Computed values

the reaction MoOCl3* → MoCl3* + O* on Mo(110) precovered with 10.7 H per nm², 1.12 nm² cell by rev-vdW-DF2 (remark: this method missed its lab check on clean surfaces' barriers) → energy of the transition state relative to the gas-phase reactant -3.97 eV, energy of the transition state less that on the clean surface, both relative to the gas 0.83 eV
CuBiP₂S₆ (monolayer, CuInP₂S₆-type), in a form with the mobile ion in the middle plane, moved towards the other metal, on the polar form's lattice by r2SCAN (remark: not checked against measurements) → energy relative to the polar form 209.54 meV per 10-atom cell
wurtzite aluminium nitride, Hf–Mg defect pair (Hf(Al)–Mg(Al)), charge -1, spin 1/2, about Cs symmetry, nucleus: Al with 4 N at 1.87 to 1.90 Å, 5.27 Å from the atom with the most spin by HSE06 → quadrupole coupling eQVzz/h of ²⁷Al 2.20 MHz, field-gradient asymmetry η 0.29, net spin on the atom (in its Voronoi cell) 0.009 electrons, net s spin on the atom (in its PAW sphere) 0.002 electrons, net p spin on the atom (in its PAW sphere) 0.002 electrons, net d spin on the atom (in its PAW sphere) 0.001 electrons
hafnium(IV) oxide (space group Pca2₁, #29), In dopant on a Hf site, charge 0, spin 1/2, about C1 symmetry, nucleus: O with 1 In at 2.07 Å and 2 Hf at 2.08 to 2.14 Å, 2.91 Å from the atom with the most spin by r2SCAN on HSE06 geometries (remark: a lower, rearranged state exists; the electron may be partly the host's own; in a test radical the isotropic part was over 25% off the all-electron value) → isotropic ¹⁷O hyperfine coupling a -5.90 MHz, axial ¹⁷O hyperfine coupling b (A∥ = a + 2b) -6.23 MHz
excess Sn atom in non-crystalline Si₄O₅N₂, q = 0, average of the lowest-energy sites of the cells by HSE06 on r2SCAN geometries (remark: not checked against measurements; a learned potential made the glass) → solution energy (against a free Sn atom) -1.63 eV
amorphous SiO₂ surface bearing 4.1 OH per square nanometre, etch step (*O)2Si(OH)2 + HF(g) + NH3(g) → (*O)SiF(OH)2 + *OH + NH3(g) (HF breaking the Si-O back bond, with NH3 as the proton's relay), initial first coordination shell of one Si: four O neighbors at 1.60, 1.63, 1.64, 1.64 Å, in-plane cell area 1.45 nm² by RPBE//r2SCAN+rVV10 (remark: not checked against measurements; a proton is already shared or passed in the adsorbed state; one patch of a glass that a learned potential made; one site of one small amorphous model; the surface is metastable, as it has a lower form) → co-adsorption energy of both molecules before reaction (negative if bound) -1.20 eV
excess Rh atom in non-crystalline Ge₂As₃Se₅, averaged over the lowest-energy site in each cell by r2SCAN+rVV10 on r2SCAN geometries (remark: not checked against measurements; a learned potential made the glass; the guest binds to a flaw of the glass in some cells; inside a band) → transition level above valence band (+3/+1) -0.14 eV
amorphous Ga-Zn oxide (Ga:Zn = 1:1), H atom (neighbours Zn at 1.59 Å (which has 3 O), Ga at 2.14 Å (4 O); nearest O at 2.42 and 2.49 Å) at interstitial H (charge -1; as H on metal; nearest metals Zn at 1.6 Å, Ga at 2.1 Å, Ga at 2.4 Å, Zn at 3.0 Å and Zn at 3.1 Å) by HSE06 on r2SCAN geometries (remark: such values missed their lab check, which had only other elements; a learned potential made the glass; usually not the lowest form at this charge) → quadrupole coupling C_Q of ²H 0.071 MHz, field-gradient asymmetry η 0.20
non-crystalline silicon oxycarbide containing 9 atom % C but no H (simulation cell Si₄₂C₁₀O₆₄), reaction Si-C + HCl → Si-Cl + H-C of one molecule with one Si-C bond, lowest among the bonds of this kind examined by r2SCAN+rVV10 (remark: this method missed its lab check on reaction energies; the glass is a bond-switching model) → reaction energy (from the free gas and the empty glass, negative if favourable) -1.84 eV
vacuum-separated ZrO₂ (101) slab containing 6 cation planes and constructed from the tetragonal structure (space group P42/nmc), indexed on a 3.6 × 3.6 × 5.2 Å cell, with 2 H2O taken up on each face, doped with 1 Ge for Zr per 45 Å² cell, dopants in the outermost cation layer by r2SCAN+rVV10 (remark: this method missed its lab check) → segregation energy from the film's middle (negative if favorable) -0.481 eV per Ge
PtAl2 (space group Fm-3m), B trapped at a vacancy of Al, B next to 3 Pt and 3 Al by RPBE on rescaled r2SCAN geometries (remark: not checked against measurements; the lowest interstitial has a host atom off its site, which may take a high barrier to reach; in the undisturbed crystal it would dissolve less, bind to vacancies much more strongly and perhaps move faster) → binding energy of interstitial B to the vacancy (positive if they attract, without zero-point energy) 0.91 eV, binding energy of interstitial B to the vacancy (positive if they attract, with zero-point energy from r2SCAN) 0.92 eV
In-site Fe near the a-HfO₂/a-In₂O₃ interface, 3.0 Å into the a-In₂O₃ from interface 1 by HSE06 (remark: one site in one model; the glass itself may hold the carrier; includes a wider rearrangement of the stack; involves a charge at which the stack's own anions bond to each other) → transition level above valence band of amorphous In2O3 (+3/+2) 1.33 eV, transition level above valence band of amorphous In2O3 (+3/+1) 1.59 eV, transition level above valence band of amorphous In2O3 (+2/0) 1.58 eV